DFT results

Q: What does r2SCAN+U give for monoclinic K3Ca2UO6 (space group #12) (temp. 300 K)?
A: The frequency ω at which the normalized cumulative κ_L of 100 nm grains reaches 50% is 75 cm-1 and the frequency ω at which the normalized cumulative κ_L of 100 nm grains reaches 90% is 375 cm-1.

Q: What does r2SCAN meta-GGA give for triclinic Ac2BiIrO8 (space group #2) (temp. 300 K)?
A: The frequency ω at which the normalized cumulative κ_L of 100 nm grains reaches 50% is 59 cm-1 and the frequency ω at which the normalized cumulative κ_L of 100 nm grains reaches 90% is 195 cm-1.

Task: estimate the r2SCAN+U result for monoclinic La2NiMnO6 (space group #14) (temp. 600 K).
Answer: frequency ω at which the normalized cumulative κ_L of 100 nm grains reaches 50% 69 cm-1 and frequency ω at which the normalized cumulative κ_L of 100 nm grains reaches 90% 312 cm-1

Q: What does r2SCAN meta-GGA give for rhombohedral CuInSeS (space group #160) (temp. 300 K)?
A: The frequency ω at which the normalized cumulative κ_L of 100 nm grains reaches 50% is 47 cm-1 and the frequency ω at which the normalized cumulative κ_L of 100 nm grains reaches 90% is 92 cm-1.

Q: What does r2SCAN+U give for triclinic Mg2MnSbO6 (space group #1) (temp. 600 K)?
A: The frequency ω at which the normalized cumulative κ_L of 100 nm grains reaches 50% is 103 cm-1 and the frequency ω at which the normalized cumulative κ_L of 100 nm grains reaches 90% is 298 cm-1.

Q: What does r2SCAN+rVV10 give for orthorhombic SrCaMgBi2 (space group #36) (temp. 300 K)?
A: The frequency ω at which the normalized cumulative κ_L of 100 nm grains reaches 50% is 45 cm-1 and the frequency ω at which the normalized cumulative κ_L of 100 nm grains reaches 90% is 117 cm-1.

Task: estimate the r2SCAN meta-GGA result for monoclinic Ba2LaRuO6 (space group #12) (temp. 300 K).
Answer: frequency ω at which the normalized cumulative κ_L of 100 nm grains reaches 50% 105 cm-1 and frequency ω at which the normalized cumulative κ_L of 100 nm grains reaches 90% 333 cm-1

Task: estimate the r2SCAN+rVV10 result for Ce3Pt3Bi4 (space group I-43d) (at 300 K).
Answer: frequency ω at which the normalized cumulative κ_L of 100 nm grains reaches 50% 32 cm-1 and frequency ω at which the normalized cumulative κ_L of 100 nm grains reaches 90% 83 cm-1

Task: estimate the r2SCAN meta-GGA result for stannite Cu2BeSnS4 (temp. 600 K).
Answer: frequency ω at which the normalized cumulative κ_L of 100 nm grains reaches 50% 50 cm-1 and frequency ω at which the normalized cumulative κ_L of 100 nm grains reaches 90% 86 cm-1

Task: estimate the r2SCAN meta-GGA result for Cu3CdTi4O12 (space group Im-3) (at 300 K).
Answer: frequency ω at which the normalized cumulative κ_L of 100 nm grains reaches 50% 186 cm-1 and frequency ω at which the normalized cumulative κ_L of 100 nm grains reaches 90% 329 cm-1

Task: estimate the r2SCAN+U result for orthorhombic CrUO4 (space group #60) (temp. 300 K).
Answer: frequency ω at which the normalized cumulative κ_L of 100 nm grains reaches 50% 82 cm-1 and frequency ω at which the normalized cumulative κ_L of 100 nm grains reaches 90% 238 cm-1

Task: estimate the r2SCAN meta-GGA result for orthorhombic Cd3BeO4 (space group #31) (temp. 300 K).
Answer: frequency ω at which the normalized cumulative κ_L of 100 nm grains reaches 50% 56 cm-1 and frequency ω at which the normalized cumulative κ_L of 100 nm grains reaches 90% 129 cm-1

Task: estimate the r2SCAN+rVV10 result for orthorhombic Cs2Pd3Te4 (space group #69) (temp. 300 K).
Answer: frequency ω at which the normalized cumulative κ_L of 100 nm grains reaches 50% 30 cm-1 and frequency ω at which the normalized cumulative κ_L of 100 nm grains reaches 90% 68 cm-1

Task: estimate the r2SCAN+U result for triclinic FeSn(BO3)2 (space group #2) (temp. 300 K).
Answer: frequency ω at which the normalized cumulative κ_L of 100 nm grains reaches 50% 109 cm-1 and frequency ω at which the normalized cumulative κ_L of 100 nm grains reaches 90% 265 cm-1

Task: estimate the r2SCAN+U result for monoclinic MgMnGe2O6 (space group #15) (temp. 600 K).
Answer: frequency ω at which the normalized cumulative κ_L of 100 nm grains reaches 50% 82 cm-1 and frequency ω at which the normalized cumulative κ_L of 100 nm grains reaches 90% 250 cm-1

Task: estimate the r2SCAN+rVV10 result for MoTeSe (space group R3m) (at 300 K).
Answer: frequency ω at which the normalized cumulative κ_L of 100 nm grains reaches 50% 73 cm-1 and frequency ω at which the normalized cumulative κ_L of 100 nm grains reaches 90% 120 cm-1